- CuGeSiP3, (010) film, about 8 Å thick (on the ordered crystal's own axes): PBEsol mean density of states in a window of roughly ±0.2 eV centred on E_F 0.249 states/eV per atom
- PbSbO2I (space group #63), (100) slab, film 8.6 angstroms in thickness: HSE06 E_vac − E_CBM 4.17 eV
- Sr2PdCu3Sn4 (space group #21), Ca at the Sr position (Ca_Sr), 1 out of 6: r²SCAN substitution energy 0.25 eV
- In2Ga4As3Sb3 (space group #157), Pb at the In position (Pb_In), 1 out of 6: r2SCAN+rVV10 (remark: doubtful) net spin magnetic moment per cell 0.500 μ_B, largest on-site spin moment 0.055 μ_B
- SrSiVBiO8 (space group P3): evGW@r2SCAN calculated band gap 3.76 eV
- Nb3Te2 (space group I4/mmm), I substituting for Te, 1 in 10: PET-OMat-S (machine-learned potential) (remark: doubtful: it includes the strain energy of another functional's geometry) substitution energy 0.80 eV
- Ti3Rh2Pt2 (space group #12), Fe at the Pt position (Fe_Pt), 1 out of 8: r²SCAN substitution energy 2.26 eV
- Ta5MoIr6 (space group #38), distant dopant pair: HSE12+SOC mean density of states in a window of roughly ±0.4 eV centred on E_F 0.532 states/eV per atom
- Zr2AlN (space group #12): r2SCAN+D3(BJ) mean atomic volume 16.2 Å³/atom
- PbMn2Br6 (space group C2/m): r2SCAN+D3(BJ) mean atomic volume 29.9 Å³/atom
- Ag6Cu5Al (space group Amm2), neutral Cu vacancy (next to 7 Ag and 5 Cu), 36-atom cell: PBEsol mean density of states in a window of roughly ±0.4 eV centred on E_F 0.314 states/eV per atom
- FePt5 (space group #189), (10-10) slab, film 8.2 angstroms in thickness: PBEsol+DMFT calculated band gap 0.00 eV